| Formula | System | Theory | Remark | Core-level Ru 3d5/2 binding energy (from the Fermi level, calibrated to one measured line) [eV] | Core-level Ru 3d5/2 binding-energy shift (relative to the substrate's own line) [eV] |
|---|---|---|---|---|---|
| Ru(0001), with a quarter layer of O in hcp hollows (2×2) | Ru atom (in C6H8Ru; bonded to 4 C, and to O and 3 Ru of the surface) of reacted (benzene)(1,3-cyclohexadiene)ruthenium (split into C6H8Ru (on O and Ru) and C6H6 (with no bond to the surface)), coverage 0.99 per nm² | PBEsol ΔSCF on r2SCAN+rVV10 geometries | its lab check passed, but had no case like this; other products may be lower; less sure for a transition metal in a compound | 279.64 | -0.36 |